A sheet of HfSn2S6 (C2/m) (1 layer) was studied in HSE06@PBE, where its theoretical E_gap equals 1.88 eV.
The (0 1 0) facet of Ta2O5 (Cmmm, #65) (19.3 Å film) was studied in r²SCAN, where its theoretical E_gap equals 1.37 eV. Experiment gives Ta2O5 (phase not stated) a band gap of 4.0 eV (n-type).
Within MACE-MPA-0+D3(BJ) (machine-learned potential), AlIn3Ga2N6 (P1) is found to have a bulk modulus of 138 GPa.
A neutral tungsten-on-hafnium antisite defect (site 2 of 2) in Hf2ZrW3N6 (P-6, #174) (36-atom cell) was studied in PBEsol, where its DOS near E_F (about ±0.4 eV) equals 0.212 states/eV per atom.
The (11-20) surface of Ga2AsSb (P3m1) (4.2 Å film) was studied in revPBE+D3(BJ), where its electron affinity χ equals 3.50 eV.
The (1 1 0) facet of MnFe (P4/mmm, #123) (8.6 Å film) was studied in PBEsol (remark: doubtful), where its work function Φ equals 4.91 eV.
Within r²SCAN, a neutral hafnium-site vacancy in HfNbC2 (P4/mmm, #123) (32-atom cell) is found to have a mean outward NN displacement Δr around the defect of 0.050 Å and a max. displacement of host atoms of 0.062 Å.
TaVMoWO11 (R3m, #160) was studied in HSE06, where its theoretical E_gap equals 2.46 eV.
Within rev-vdW-DF2, a sheet of VOCl (Pmmn) (1 layer) is found to have a cleaving energy of 0.22 J/m^2.
The (11-20) facet of Zn2SSe (R3m, #160) (5.8 Å film) was studied in PBEsol, where its E_surf equals 0.48 J/m^2.
Within HSE03, a neutral oxygen-site vacancy in wulfenite (PbMoO4) (24-atom cell) is found to have a theoretical largest energy gap near the Fermi level of 1.444 eV, a theoretical ε(lowest unoccupied) − ε(highest occupied) of 1.218 eV, a total magnetic moment per cell of 2 μ_B and a maximum spin magnetic moment on a single atom of 0.744 μ_B.
Within AM05, Pd4S (P-42_1c, #114) is found to have a DOS near E_F (about ±0.4 eV) of 0.611 states/eV per atom.
The (11-20) surface of Pb3CdS4 (R-3m) (8.2 Å film) was studied in HSE06, where its theoretical E_gap equals 2.20 eV.
An isolated sheet of alpha-AgF2 (Pbca, #61) (2 layers) was studied in vdW-DF, where its work function Φ equals 7.41 eV.
Within SevenNet-l3i5 (machine-learned potential), HfZrTa4Nb6N12 (Cm, #8) is found to have a ΔH_f of -1.20 eV per atom.
Within PBEsol, Au5CuSn6 (C2/m) is found to have a ΔH_f of -0.19 eV per atom.
Within PBE, the (11-20) facet of Y3C2I (P-3m1, #164) (7.5 Å film) is found to have an electron affinity χ of 2.38 eV.
Within LDA, Ga3P3H2 (R3m, #160) is found to have an effective mass of electrons of 0.20 m_0.
Phosphorus at the oxygen position in PdCu2O4 (C2/c, #15) (1 in 16) was studied in PBEsol, where its lattice parameter along the a axis equals 7.616 Å, its b equals 10.21 Å, its unit-cell parameter c equals 5.377 Å, its mean dopant–neighbour distance over the 3 closest atoms equals 2.214 Å and its lattice volume change on a per-atom basis equals 2.692 %.
Within PBE, tin at the gallium position (next to 3 As and 1 P) in Ga5PAs4 (I-4, #82) (1 in 15) is found to have a lattice parameter along the a axis of 9.090 Å, a unit-cell parameter c of 5.755 Å, a mean dopant–neighbour distance over the 4 closest atoms of 2.638 Å and a lattice volume change on a per-atom basis of 2.891 %.
Within PBE, cesium at the rubidium position in RbBi2 (Fd-3m, #227) (1 in 8) is found to have a substitution energy of 0.00 eV.
The (11-20) surface of CdZn4Se3Te2 (R3m) (4.2 Å film) was studied in optB88-vdW, where its electron affinity χ equals 3.05 eV.
Within PBE, the (100) surface of Mg2SnSiN4 (I-4) (4.7 Å film) is found to have an E_surf of 1.54 J/m^2.
Within HSE06, wurtzite LiBr (P6_3mc, #186) is found to have a theoretical smallest direct gap of 6.162 eV. In the lab, LiBr (NaCl structure, Fm-3m) shows a band gap of 7.6 eV.